First-principles data

Task: estimate the GGA-PBEsol result for the band of the O-H stretch of weakly hydrogen-bonded OH bonded to Si (the higher in wavenumber of 2 such; one mode per cell) at the reacting site before the step O-HfI3* + H2S → O-HfI2(SH)* + HI (earlier: HfI4 binds at O-H and loses I as HI) on low-cristobalite SiO₂(101) (single-silanol coverage: 4.9 nm⁻²) (1.6 nm² cell) (remark: not checked against measurements; rough, from few k-points).
Answer: integrated IR absorption intensity per cell, summed over both in-plane polarisations 450 km/mol

Q: What does r2SCAN+rVV10 give for the band of the Si-N stretch of NH2 bonded to Si (mixed with the motion of the slab's own bonds; the higher in wavenumber of 2 such; 4 modes per cell) at the reacting site before the step N-H* + SiMe3(NMe2) → N-SiMe3* + HNMe2 on a-Si₃N₄ surface (4.3 NH₂ nm⁻², 4.3 NH nm⁻²) (1.2 nm² cell) (remark: not checked against measurements; one small patch, and a learned potential made the glass)?
A: The IR intensity per cell with the field normal to the surface is 74 km/mol.

Task: estimate the r2SCAN+rVV10 result for the band of the twist of BH2 bonded to two Ge (mixed with the wag of H bonded to B and Ge; one mode per cell) at the reacting site after the step B2H6(g) → BH3* + BH3(g) (at two bonded surface atoms (bare Ge and bare Ge)) on Ge(110) covered with hydrogen except at the reacting site (1.4 nm² cell) (remark: not checked against measurements; the product may have lower forms).
Answer: IR intensity per cell with the field normal to the surface 0.7 km/mol

Q: What does r2SCAN+rVV10 give for the band of the antisymmetric stretch of H bonded to Ru and Si (one mode per cell) at the reacting site after the step Si-H* + Ru(EtCp)(dmpd) → Si-Ru(EtCp)* + Hdmpd (dmpd = 2,4-dimethylpentadienyl) on H-terminated Si(100)-(2×1) (one H per dimer atom) (1.2 nm² cell) (remark: not checked against measurements; the product may have lower forms)?
A: The IR intensity per cell with the field normal to the surface is 7.8 km/mol.